First-principles data

Formula & Case & Theory & Remark & log10 k$_{fwd}$ (k$_{fwd}$ in s⁻¹, adsorbed reactant) at 250 °C \\
\hline
amorphous Si$_{3}$N$_{4}$, surface groups: 4.3 NH$_{2}$/nm² + 4.3 NH/nm² & reaction N-H* + Hf(OtBu)4 → N-Hf(OtBu)3* + tBuOH (Hf(OtBu)4 = tetrakis(tert-butoxo)hafnium) at a full inhibitor layer of acetylacetone (enol) (bound by Hacac + NH2* → C5H7O2* + NH3; 3.4 per nm²), surface cell area 1.16 nm², p = 10 Pa & transition-state theory on optB88-vdW//r2SCAN+rVV10 & not checked against measurements; crowded by its periodic images; from a constrained structure, not a true saddle; its edge-sharing tetrahedra may be unusually reactive; one patch of a glass that a learned potential made; other bonds change too; the slab has a lower form; with estimated vibrations & -67.4 \\
methylated amorphous SiO$_{2}$ with 2.8 × 10¹⁴ Si-CH$_{3}$/cm² and 1.4 × 10¹⁴ OH/cm² (SiOCH model) & reaction Ru(dmbd)(CO)3 → Ru(dmbd)(CO)2* + CO (Ru(dmbd)(CO)3 = tricarbonyl(2,3-dimethylbutadiene)ruthenium) at a full inhibitor layer of bis(dimethylamino)dimethylsilane (bound by SiMe2(NMe2)2 + H* → SiC4H12N* + C2H7N; 0.7 per nm²), surface cell area 1.45 nm², p = 10 Pa & transition-state theory on optB88-vdW//r2SCAN+rVV10 & not checked against measurements; from a constrained structure, not a true saddle; one patch of a glass that a learned potential made; the constraint may raise the top; the slab may have a lower form; the true top may be higher; with estimated vibrations & -14.4 \\